Calculated properties

1. LiAsO3 (R-3c), under biaxial strain of +1.5% in the (0001) plane: DFT-PBEsol strain along the (0001) plane normal -0.345 %
2. Ag3Cu3Sn2 (Pm), uniaxial [001] strain of +1%: DFT-r2SCAN mean atomic volume 17 Å³/atom